## YZrPt2 in P4/mmm
MS2 results
DOS near E_F (about ±0.2 eV): 0.850 states/eV per atom
average band velocity magnitude at E_F: 4.402 10⁵ m/s

## Ge2Ga2S5 in P-3m1
SCAN results
DOS near E_F (about ±0.2 eV): 0.094 states/eV per atom

## InAlS3 in P63/mmc, +2% biaxial strain in the (10-10) plane
PET-MAD-S 1.6 (machine-learned potential) results
atomic volume: 21.0 Å^3/atom

## 21H-SiC in P3m1
r2SCAN+D3(BJ) results
electron effective mass: 0.47 mₑ
lab value: SiC (α, P63mc): electron mass 0.6 m_e (averaged effective mass)

## CoAuSn2 in P-3m1
PET-OMat-S (machine-learned potential) results
lowest zone-center optical phonon frequency (negative if imaginary): 91.87 cm-1

## Li2ZnGeTe4 in I-42m
SevenNet-l3i5 (machine-learned potential) results
remark: without LO-TO splitting
highest Γ-point phonon frequency: 326 cm-1

## ScHfNO2 in I212121, +2% biaxial strain in the (001) plane
mBJ results
hole effective mass m_h* harmonically averaged over directions: 1.121 mₑ

## B4NP2Sb in P3m1
AM05 results
DOS near E_F (about ±0.2 eV): 0.117 states/eV per atom

## RbPbCl3 in I4/mcm
SG4 results
atomic volume: 33.7 Å^3/atom

## dinickel nitride in Pbcn
PBEsol results
θ_D from the mean sound velocity: 344.4 K

## FeSi-type cobalt monosilicide, +1% uniaxial strain along [111]
r²SCAN results
strain energy per atom: 1.067 meV/atom
uniaxial stress (tension positive): 3.314 GPa

## TiIrGa in P63/mmc
rSCAN results
DOS near E_F (about ±0.2 eV): 0.555 states/eV per atom

## Lu3IrO in R-3c
vdW-DF-C09 results
DOS near E_F (about ±0.2 eV): 0.857 states/eV per atom

## Co4PtNi4 in I4/mmm
EAM (force field) results
atomic volume: 11.3 Å^3/atom

## ZnAs2Te in R3m
BEEF-vdW results
remark: without LO-TO splitting
highest Γ-point phonon frequency: 238 cm-1

## FeCo2Si in P4/mmm, on the lattice of FeCo2Ga
PBEsol+DMFT results
largest long-lived d-shell local moment in the paramagnetic state: 2.438 Bohr magnetons
largest unscreened (instantaneous) d-shell local moment: 2.668 Bohr magnetons

## TaMoNiAl in F-43m, +0.75% uniaxial strain along [001]
r²SCAN results
atomic volume: 14.7 Å^3/atom

## TiMo2TaSi4 in Pmm2, +1.2% biaxial strain in the (100) plane
AM05 results
remark: doubtful
DOS near E_F (about ±0.2 eV): 0.446 states/eV per atom

## In2MoWN6 in R3
r²SCAN results
atomic volume: 12.2 Å^3/atom

## Ta2Re4W in C2/m
optB86b-vdW results
E_f: -0.09 eV atom⁻¹

## Mg5Co6Al in Immm
MACE-MPA-0 (machine-learned potential) results
atomic volume: 13.8 Å^3/atom

## LaCu5 in F-43m
HSE06 results
lowest zone-center optical phonon frequency (negative if imaginary): 84.72 cm-1

## Ti5NbIr6 in Immm, on the lattice of Ti5NbCo6
PBEsol results
DOS near E_F (about ±0.4 eV): 0.533 states/eV per atom
Hill shear modulus: 162.1 GPa
Young's modulus (Voigt–Reuss–Hill average): 435.7 GPa
Poisson's ratio (Voigt–Reuss–Hill average): 0.344
polycrystalline longitudinal elastic wave velocity v_l: 6.487 km s⁻¹
polycrystalline shear wave velocity: 3.164 km s⁻¹

## Co3AuSn6 in R-3m
PET-OMat-S (machine-learned potential) results
compression modulus: 93 GPa